At the r2SCAN level, cubic Mg8InSn4 in Pm-3m shows a 5s-projected local density of states at the Fermi level per eV per indium atom of 0.078, a 5p-projected local density of states at the Fermi level per eV per indium atom of 0.86, a 5s-projected local density of states at the Fermi level per eV per tin atom of 0.057 and a 5p-projected local density of states at the Fermi level per eV per tin atom of 0.13.
According to r2SCAN+rVV10, rhombohedral Bi2Ge2Te5 in R3m has a rigidity modulus of 17.5 GPa, a tensile modulus of 44.4 GPa, a lateral contraction ratio ν of 0.26, a density ρ of 6.99 g/cm3, a bulk modulus of 30.0 GPa and a universal elastic anisotropy (A_U) of 0.79. As measured, Bi2Ge2Te5 (trigonal, P-3m1) has a density of 7.244 g/cm³ (calculated from lattice parameters).
At the r2SCAN+rVV10 level, Sr(SeH)I in P63mc shows an energy separation between the two highest valence bands of 0.00 eV.
At the r2SCAN level, PdAgAu2 in P4/mmm shows an ε_2 at 0.5 eV excluding the intraband (Drude) term of 18, an ε_2 at 0.75 eV excluding the intraband (Drude) term of 16, an ε_2 at 1 eV excluding the intraband (Drude) term of 14, an ε_2 at 1.25 eV excluding the intraband (Drude) term of 15, an ε_2 at 1.5 eV excluding the intraband (Drude) term of 17 and an ε_2 at 2 eV excluding the intraband (Drude) term of 12.
According to r2SCAN, tetragonal Ag4TeF10 in I4/m has a per-atom electron population of the occupied F(2p) states of 5.6 and a centroid of the occupied F 2p PDOS (E_F = 0) of -3.98 eV.
At the r2SCAN level, rhombohedral La2Zn15In2 in R-3m shows an energy width ΔE of the hyperbolic window of 0.00 eV and an average imaginary part of the interband relative permittivity (800–2500 nm) of 49.
At the r2SCAN+rVV10 level, trigonal TlDyCdCl6 in P-31c shows a Cd–Cl nearest-neighbor distance of 2.63 Å, a Dy–Cl nearest-neighbor distance of 2.64 Å and a Tl–Cl nearest-neighbor distance of 3.16 Å.
According to r2SCAN, orthorhombic TiRhIr4 in Cmmm has an optical absorption per unit volume of a small spherical particle in water between 400 and 700 nm of 7.4 μm²/μm³ and an optical absorption per unit volume of a small spherical particle in water between 700 and 1350 nm of 2.8 μm²/μm³.
According to r2SCAN, SrCoNb2N4 in Cmcm has a 4d-projected local density of states at the Fermi level per eV per strontium atom of 0.022, a 3d-projected local density of states at the Fermi level per eV per cobalt atom of 0.26, a 4d-projected local density of states at the Fermi level per eV per niobium atom of 0.17 and a 2p-projected local density of states at the Fermi level per eV per nitrogen atom of 0.053.
According to r2SCAN, hexagonal Ca2Ni12P7 in P-6 has an ε_2 at 3 eV excluding the intraband (Drude) term of 8.5 and an ε_2 at 5 eV excluding the intraband (Drude) term of 6.7.
According to r2SCAN, orthorhombic Fe2NiAl in Immm has a 3d-projected local density of states at the Fermi level per eV per iron atom of 0.50, a 3d-projected local density of states at the Fermi level per eV per nickel atom of 0.57 and a 3p-projected local density of states at the Fermi level per eV per aluminum atom of 0.23.
According to r2SCAN, tetragonal Nb5Mo4Rh in P4/mmm has a worst-axis resistivity scaling figure of merit ρ_0 × λ of 18.0 ×10⁻¹⁶ Ω m².
At the r2SCAN+rVV10 level, monoclinic CsRb3Ag2As2 in Pm shows a valence-band hole effective mass at an angle of 3° to the reciprocal axis a* of 2.3 m₀, a hole effective mass at 3° from the c axis of 3.7 m₀ and an effective mass of holes in the b direction of 5.2 m₀.
According to r2SCAN, SrAg2S2 in I41/amd has an E_hull of 5 meV atom⁻¹, a cohesive energy of 3.74 eV atom⁻¹ and a density ρ of 5.11 g/cm3.
At the r2SCAN level, Ni8Ge2Si in Immm shows an ε_2 at 3 eV excluding the intraband (Drude) term of 9.0 and an ε_2 at 5 eV excluding the intraband (Drude) term of 8.2.
At the r2SCAN level, monoclinic Y2PtGa3 in Cm shows an ε_2 at 3 eV excluding the intraband (Drude) term of 14 and an ε_2 at 5 eV excluding the intraband (Drude) term of 8.8.